| Formula | Symmetry | Theory | C13 [GPa] | C33 [GPa] | C44 [GPa] | Polycrystalline Poisson's ratio ν (Hill average) |
|---|---|---|---|---|---|---|
| hexagonal AlYN2 | P-6m2 | DFT-PBE | 81.56 | 269.2 | 114.5 | 0.340 |